Computed values

With rev-vdW-DF2//r2SCAN+rVV10, we obtain for the reaction [C4H9S]* + Y(MeCp)3 → MeCp* + [C4H9S]Y(MeCp)2 (Y(MeCp)3 = tris(methylcyclopentadienyl)yttrium) at a full inhibitor layer of butanethiol (bound by BuSH → C4H9S* + ½ H2; 5.6 per nm²), less one molecule per cell, on bare TiN(100) slab (A = 1.78 nm² per cell) (remark: not checked against measurements; from a constrained structure, not a true saddle; the reference layer relaxed to a lower form) a transition-state energy referenced to the reactants at infinite separation of 4.06 eV.

With ωB97M-V//r2SCAN+rVV10, we obtain for the reaction O-H* + NiCp2 → O-Ni(C5H5)* + CpH (NiCp2 = bis(cyclopentadienyl)nickel) at a full inhibitor layer of (dimethylamino)trimethylsilane (bound by SiMe3(NMe2) + H* → SiC3H9* + C2H7N; 2.8 per nm²), less one molecule per cell, on amorphous SiO$_{2}$ with 4.1 OH per 100 Å² of surface (A = 1.45 nm² per cell) (remark: not checked against measurements; one patch of a glass that a learned potential made; the slab has a lower form) a transition-state energy referenced to the reactants at infinite separation of 0.58 eV, a reaction barrier from the adsorbed state of 1.35 eV, a ΔE$_{rxn}$ (separated reactants → adsorbed products) of -0.04 eV and a reaction energy from the separated reactants to the separated products of 0.50 eV.

With optB88-vdW//r2SCAN+rVV10, we obtain for the reaction SiH3(NSi2H6) → SiH2(NSi2H6)* + H* at a full inhibitor layer of butanethiol (bound by BuSH → C4H9S* + ½ H2; 6.1 per nm²), less one molecule per cell, on bare W(110) (1.48 nm² cell) (remark: not checked against measurements; other bonds change too; the reference layer relaxed to a lower form; the top may be a constrained point on the way into the layer) a transition-state energy referenced to the reactants at infinite separation of -0.29 eV and a TS energy on the inhibited surface relative to that on the uninhibited surface, each at its best site of 5.08 eV.

Calculations on the reaction Cu(hfac)2 → Cu(hfac)* + hfac* (Cu(hfac)2 = bis(hexafluoroacetylacetonato)copper) at a full inhibitor layer of butanethiol (bound by BuSH → C4H9S* + ½ H2; 6.1 per nm²) on Cu(111) (clean surface) (A = 1.48 nm² per cell) with rev-vdW-DF2//r2SCAN+rVV10 (remark: not checked against measurements; a surface atom is drawn up, over an unknown barrier; from a constrained structure, not a true saddle) yield a transition-state energy referenced to the reactants at infinite separation of 1.15 eV, a reaction barrier from the adsorbed state of 2.22 eV and a TS energy on the inhibited surface relative to that on the uninhibited surface, each at its best site of 2.48 eV.

Calculations on the reaction O-[C3H9Si]* + HfCp(OMe)3 → O-Hf(C5H5)(OMe)2* + [C3H9Si]OMe (HfCp(OMe)3 = (cyclopentadienyl)trimethoxohafnium) at a full inhibitor layer of (dimethylamino)trimethylsilane (bound by SiMe3(NMe2) + H* → SiC3H9* + C2H7N; 2.5 per nm²), less one molecule per cell, on amorphous HfO$_{2}$ with 6.7 OH per 100 Å² of surface (A = 1.19 nm² per cell) with optB88-vdW//r2SCAN+rVV10 (remark: not checked against measurements; from a constrained structure, not a true saddle; one patch of a glass that a learned potential made) yield a transition-state energy referenced to the reactants at infinite separation of -0.38 eV and a reaction barrier from the adsorbed state of 1.27 eV.

With optB88-vdW//r2SCAN+rVV10, we obtain for the reaction Ru(tmm)(CO)3 → Ru(tmm)(CO)3* (between the inhibitors; Ru(tmm)(CO)3 = tricarbonyl(trimethylenemethane)ruthenium) at a full inhibitor layer of FC6H4NH2 (bound by FC6H4NH2 → C6H5NF* + ½ H2; 2.5 per nm²), less one molecule per cell, on Ru(0001) (clean surface) (A = 1.57 nm² per cell) (remark: not checked against measurements; the top may be a constrained point on the way into the layer) a transition-state energy referenced to the reactants at infinite separation of -0.09 eV and a reaction barrier from the adsorbed state of 0.17 eV.